Simulation summary

We ran DFT (LDA) on polar orthorhombic (Pca21) ZrO2 with Gd on 12.5% of the cation sites, Ti on 6.25% of the cation sites and compensating vacancies on 3.12% of the O sites (stress-free, one quasi-random Zr26Gd4Ti2O62 cell) (remark: not checked against measurements; the polar phase is strongly distorted) and found that its cell length a is 5.178 Å, its lattice constant b is 5.069 Å and its lattice parameter c is 5.068 Å.
When B on Si's site next to a vacancy of C in 4H-SiC (space group P63mc) (4H polytype, charge +1, on the C site with 4 Si at 1.88 to 1.90 Å and the Si site with 4 C at 1.89 to 1.90 Å, atom: C with 1 B at 1.64 Å and 3 Si at 1.91 to 1.92 Å, 1.6 Å from the defect) is calculated with HSE06 ΔSCF on r²SCAN geometries (remark: such values missed their lab check), the C 1s core-level shift relative to the same site in the perfect crystal is 0.50 eV and the C 1s core-level binding energy shift relative to the average over C sites in the perfect crystal is 0.53 eV.